ωB97X-D3(BJ) (ωB97X-V for some structures) gives the gas-phase reaction Ru(C6H6) + Si(OH)4 → RuH(OSi(OH)3)(C6H6) (second reactant: a molecular model of a silanol, in a model with no Si-H; surface modeled: silica) (remark: the new group bends back onto the metal, which a surface may not allow) a zero-point energy correction to the reaction enthalpy of 7.0 kJ mol⁻¹.